DFT-HSE06 predicts that triclinic Ge<sub>4</sub>RuP<sub>4</sub> (P1) (biaxial ε<sub>∥</sub> = -1.5%, (001) plane) (remark: without LO-TO splitting) has a maximum zone-center phonon frequency (no LO-TO splitting) of 440 1/cm. DFT-PBEsol predicts that tetragonal Ta<sub>4</sub>Nb<sub>2</sub>Mo<sub>5</sub>W (I4/mmm) has an electronic density of states near the Fermi level (within about 0.4 eV) of 0.705 states/eV per atom, a Hill-averaged shear modulus G<sub>H</sub> of 86.21 GPa, an E<sub>VRH</sub> of 231.4 GPa, a Γ-point frequency of the computational cell's topmost phonon branch of 254.9 1/cm, an excess enthalpy over a mechanical mixture of P4/mmm Ta<sub>2</sub>NbMo<sub>3</sub> and P4/mmm Ta<sub>2</sub>NbW<sub>3</sub> of 0.768 meV per atom and a Poisson's ratio (Voigt–Reuss–Hill average) of 0.342. DFT-r2SCAN predicts that rhombohedral Zn<sub>5</sub>STe<sub>4</sub> (R3m) (shear strain of +1.12% between the [11-20] and [0001] directions) has an E(ε) − E(0) of 0.240 meV per atom and a shear stress τ of 0.257 GPa. r2SCAN+rVV10 predicts that K₂PbHfTe₄ (P2/m, no. 10) (at p = 1.5 GPa) has a calculated VBM–CBM gap of 0.44 eV. DFT-HSE06 gives triclinic Cd<sub>2</sub>SnPbGe<sub>2</sub>P<sub>2</sub>As<sub>2</sub> (P1) an average volume per atom of 24.5 Å³ per atom. WC predicts that MgCdTe2 (R3m) (-3% uniaxial strain along [0001]) has a calculated direct band gap of 1.111 eV. optB86b-vdW gives rhombohedral V<sub>2</sub>Cu<sub>2</sub>C (R-3m) a formation energy from the elements of -0.17 eV atom⁻¹. DFT-HSE06 predicts that rhombohedral AgRhS<sub>2</sub> (R3m) has a formation energy from the elements of -0.51 eV atom⁻¹. PBE0 gives orthorhombic In<sub>5</sub>Sb<sub>3</sub>Se<sub>3</sub> (Pmm2) an average volume per atom of 34.3 Å³ per atom. DFT-HSE06 gives tetragonal In<sub>2</sub>Al<sub>3</sub>Sb<sub>5</sub> (I-4m2) a calculated VBM–CBM gap of 1.36 eV. r2SCAN+rVV10 predicts that tetragonal NiCu<sub>4</sub> (I4/m) (biaxial ε<sub>∥</sub> = -1.2%, (001) plane) has an average volume per atom of 11.0 Å³ per atom. rigid-ion Morse (force field) predicts that cubic perovskite SrSiO<sub>3</sub> (+3% strain along the [110] axis, no transverse cell relaxation) has an E(ε) − E(0) of 11.48 meV per atom and a uniaxial normal stress (compression negative) of 11.32 GPa. DFT-PBEsol gives tetragonal LaAuZn<sub>2</sub>Ga (I4mm) a formation energy from the elements of -0.55 eV atom⁻¹. DFT-r2SCAN predicts that tetragonal Fr<sub>2</sub>K<sub>2</sub>OBr<sub>2</sub> (I4/mmm) has an average volume per atom of 37.1 Å³ per atom. DFT-PBEsol predicts that orthorhombic Hf<sub>2</sub>Nb<sub>2</sub>C<sub>3</sub>N (Pmmm) has a Debye temperature from elastic constants of 629.2 K. DFT-PBEsol gives Ca4S3Se (P4/mmm) (at 1.5 GPa) an ε(0) of 11.5.